| crystal | space group | system | functional | remark | result |
|---|---|---|---|---|---|
| Pt3Mn4 | R3 | at 5 gigapascals | r2SCAN | not the ground state | electronic density of states near the Fermi level (within about 0.2 eV) 0.590 states/eV per atom; spin polarization P close to the Fermi level -39.60 %; maximum atom-resolved spin moment 4.021 Bohr magnetons |
| Hf3Ni3Ge2Si | P-62m | (10-10) biaxial strain, ε = +2.4% | vdW-DF-cx | - | electronic density of states near the Fermi level (within about 0.2 eV) 0.513 states/eV per atom |
| W2Pt3 | I4/mmm | same cell size and shape as V2Pt3 | BEEF-vdW | - | electronic density of states near the Fermi level (within about 0.2 eV) 0.833 states/eV per atom |
| MgPtGa | I4mm | - | HSE06 | - | electronic density of states near the Fermi level (within about 0.2 eV) 0.217 states/eV per atom; mean Fermi speed 10.35 10⁵ m/s |
| A15 V3Pd | Pm-3n | [110]–[001] shear strain: +3.6% | r2SCAN | - | electronic density of states near the Fermi level (within about 0.2 eV) 1.490 states/eV per atom; elastic strain energy 3.740 meV/atom; shearing stress (τ) 2.490 GPa |
| Mg2GaO4 | I4/mmm | same cell size and shape as Mg2AlO4 | optPBE-vdW | - | electronic density of states near the Fermi level (within about 0.2 eV) 0.718 states/eV per atom |
| Ti3Pd2PtGe2Si | Amm2 | uniaxial [001] strain of +1% | LDA | - | electronic density of states near the Fermi level (within about 0.2 eV) 0.545 states/eV per atom |
| Pt7In | Fm-3m | - | HISS | doubtful | electronic density of states near the Fermi level (within about 0.2 eV) 0.782 states/eV per atom |